cyclo[C(CHCH)CHCHCHCH] adsorbed on Ni/Si-terminated NiSi(010) (axes b < a < c) by rev-vdW-DF2 → shortest interfacial C–Si bond, adsorbate C to surface Si 1.87 Å, shortest interfacial C–Ni bond, adsorbate C to surface Ni 2.11 Å, length of the longest C-C bond within the adsorbed species 1.56 Å
HCHO/NbSi2(10-12) (Si-terminated, Si precoverage 15.6 nm⁻²), surface cell area 1.53 nm² by rev-vdW-DF2 (remark: the surface itself rearranges; the layer rearranges into a lower form than its reference; an adsorbed state may be short-lived; the layer has a lower arrangement that the search missed; the layer is metastable) → shortest interfacial C–Si bond, adsorbate C to surface Si 2.00 Å, shortest interfacial O–Si bond, adsorbate O to surface Si 1.67 Å, maximum C-H bond length within the adsorbate 1.11 Å, C-O bond length of the adsorbed species 1.43 Å